crystal	case	method	remark	O K-edge absorption onset at a cross section of 0.25 Mb [eV]	intensity-weighted mean energy of the O K-edge absorption (528–548 eV) [eV]	E_peak (O K-edge XAS, peak 1 of 3) [eV]	energy of the 2nd of 3 peaks in the O K-edge XANES [eV]	hν at O K-edge XAS peak 3 of 3 [eV]
amorphous InGaZnO4	O atom (neighbours Ga at 1.91 Å (which has 5 O), Zn at 2.11 Å (4 O), In at 2.12 Å (6 O), In at 2.44 Å (6 O)), defect-free, quenched sample 7, 1 eV broadening, energy scale calibrated to ZnO's measured peak	r2SCAN with a full core hole	such values missed their lab check; a learned potential made the glass	531.88	538.10	534.7	536.7	545.1